r²SCAN gives the (110) face of Ag₃Pt₂ (space group #84) (d_slab = 8.9 Å) an average nearest-neighbor distance ⟨d_NN⟩ of 2.720 Å, a vertical distance between the film's topmost and bottommost nuclei of 7.833 Å and a minimum interatomic distance of 2.629 Å.
GGA-PBEsol predicts that the (100) face of AlCo₂Tb₂ (space group #71) (d_slab = 4.0 Å) has an average nearest-neighbor distance ⟨d_NN⟩ of 2.445 Å, a vertical distance between the film's topmost and bottommost nuclei of 2.736 Å and a minimum interatomic distance of 2.288 Å.
GGA-PBEsol predicts that the (110) face of MnRhZr₂ (space group #123) (d_slab = 4.5 Å) (remark: doubtful: a missing or small moment may come from starting with too little spin, or none) has an average nearest-neighbor distance ⟨d_NN⟩ of 2.441 Å, a vertical distance between the film's topmost and bottommost nuclei of 2.542 Å and a minimum interatomic distance of 2.371 Å.
r²SCAN gives the (112̄0) face of HfP₂Pd₂ (space group #164) (d_slab = 5.8 Å) an average nearest-neighbor distance ⟨d_NN⟩ of 2.385 Å, a vertical distance between the film's topmost and bottommost nuclei of 4.053 Å and a minimum interatomic distance of 2.290 Å.
GGA-PBEsol gives the (112̄0) face of GeIn₂STe₂ (space group #156) (d_slab = 6.2 Å) an average nearest-neighbor distance ⟨d_NN⟩ of 2.684 Å, a vertical distance between the film's topmost and bottommost nuclei of 4.726 Å and a minimum interatomic distance of 2.325 Å.
GGA-PBEsol predicts that a (100) slab of Ni₃Pt₄W₂ (~8 Å thick, indexed on the ordered crystal's axes, outermost Ni replaced by Cu) has an average nearest-neighbor distance ⟨d_NN⟩ of 2.515 Å, a thickness t measured between outermost atomic centres of 6.574 Å and a distance from a substituted site to the nearest host atom in the film of 2.537 Å.
r²SCAN predicts that the (101) face of Al₃Ni₂Ru (space group #123) (d_slab = 5.6 Å) has an average nearest-neighbor distance ⟨d_NN⟩ of 2.411 Å, a vertical distance between the film's topmost and bottommost nuclei of 4.462 Å and a minimum interatomic distance of 2.380 Å.
r²SCAN predicts that the (100) face of PdV (space group #62) (d_slab = 4.6 Å) has an average nearest-neighbor distance ⟨d_NN⟩ of 2.258 Å, a vertical distance between the film's topmost and bottommost nuclei of 3.363 Å and a minimum interatomic distance of 1.942 Å.
GGA-PBEsol predicts that the (110) face of Co₄In₅Ni (space group #123) (d_slab = 6.5 Å) has an average nearest-neighbor distance ⟨d_NN⟩ of 2.616 Å, a vertical distance between the film's topmost and bottommost nuclei of 4.721 Å and a minimum interatomic distance of 2.553 Å.
r²SCAN gives the (100) face of Al₅NbTi₂ (space group #139) (d_slab = 7.8 Å) an average nearest-neighbor distance ⟨d_NN⟩ of 2.738 Å, a vertical distance between the film's topmost and bottommost nuclei of 6.002 Å and a minimum interatomic distance of 2.667 Å.
r²SCAN predicts that the (001) surface of Sc2ZnN (space group Cmcm) (4.4 Å film) has an average nearest-neighbor distance ⟨d_NN⟩ of 2.277 Å, a vertical distance between the film's topmost and bottommost nuclei of 2.228 Å and a minimum interatomic distance of 2.172 Å.
r²SCAN gives the (110) face of Cu₂PdSc₈ (space group #12) (d_slab = 8.9 Å) an average nearest-neighbor distance ⟨d_NN⟩ of 2.625 Å, a vertical distance between the film's topmost and bottommost nuclei of 8.377 Å and a minimum interatomic distance of 2.565 Å.
GGA-PBEsol gives a (010) slab of BiMg₅Rh₆ (thickness ≈ 13 Å, indexed as {110} in the underlying cubic cell, Zn substituted for the outermost Mg) an average nearest-neighbor distance ⟨d_NN⟩ of 2.627 Å, a thickness t measured between outermost atomic centres of 11.10 Å and a distance from a substituted site to the nearest host atom in the film of 2.580 Å.
r²SCAN predicts that the (10-10) surface of AgAlS2 (space group R-3m) (10.1 Å film) has an average nearest-neighbor distance ⟨d_NN⟩ of 2.356 Å, a vertical distance between the film's topmost and bottommost nuclei of 9.400 Å and a minimum interatomic distance of 2.229 Å.
GGA-PBEsol predicts that the (110) face of Al₄CoCuRu₂ (space group #99) (d_slab = 8.4 Å) has an average nearest-neighbor distance ⟨d_NN⟩ of 2.476 Å, a vertical distance between the film's topmost and bottommost nuclei of 6.471 Å and a minimum interatomic distance of 2.307 Å.
r²SCAN predicts that the (110) face of Ag₄Cu (space group #123) (d_slab = 6.1 Å) has an average nearest-neighbor distance ⟨d_NN⟩ of 2.739 Å, a vertical distance between the film's topmost and bottommost nuclei of 4.096 Å and a minimum interatomic distance of 2.549 Å.
HSE gives the (101) face of BaBi₂Mg₂ (space group #139) (d_slab = 4.4 Å) an average nearest-neighbor distance ⟨d_NN⟩ of 2.965 Å, a vertical distance between the film's topmost and bottommost nuclei of 2.639 Å and a minimum interatomic distance of 2.833 Å.
r²SCAN gives the (100) face of Mo₂N (space group #59) (d_slab = 5.7 Å) an average nearest-neighbor distance ⟨d_NN⟩ of 2.032 Å, a vertical distance between the film's topmost and bottommost nuclei of 4.517 Å and a minimum interatomic distance of 1.950 Å.
HSE predicts that the (100) face of CdHgSSe (space group #31) (d_slab = 10.6 Å) has an average nearest-neighbor distance ⟨d_NN⟩ of 2.538 Å, a vertical distance between the film's topmost and bottommost nuclei of 8.991 Å and a minimum interatomic distance of 2.456 Å.
r²SCAN gives the (112̄0) face of C40 NbSi₂ (space group #181) (d_slab = 4.0 Å) an average nearest-neighbor distance ⟨d_NN⟩ of 2.519 Å, a vertical distance between the film's topmost and bottommost nuclei of 2.375 Å and a minimum interatomic distance of 2.478 Å.
r²SCAN predicts that the (10-11) surface of Ni2AuIn4 (space group R-3m) (7.2 Å film) has an average nearest-neighbor distance ⟨d_NN⟩ of 2.604 Å, a vertical distance between the film's topmost and bottommost nuclei of 5.729 Å and a minimum interatomic distance of 2.570 Å.
GGA-PBEsol predicts that the (101̄0) face of AlFe₃Sc₂ (space group #194) (d_slab = 12.9 Å) has an average nearest-neighbor distance ⟨d_NN⟩ of 2.502 Å, a vertical distance between the film's topmost and bottommost nuclei of 11.52 Å and a minimum interatomic distance of 2.205 Å.
GGA-PBEsol predicts that a (001) slab of Ag₈Au₂Zn (~12 Å thick, indexed on the ordered crystal's axes, outermost Ag replaced by Cd) has an average nearest-neighbor distance ⟨d_NN⟩ of 2.785 Å, a thickness t measured between outermost atomic centres of 11.64 Å and a distance from a substituted site to the nearest host atom in the film of 2.805 Å.
r²SCAN predicts that the (11-20) surface of La2Cu2GeSn (space group P-6m2) (8.8 Å film) has an average nearest-neighbor distance ⟨d_NN⟩ of 2.671 Å, a vertical distance between the film's topmost and bottommost nuclei of 7.186 Å and a minimum interatomic distance of 2.440 Å.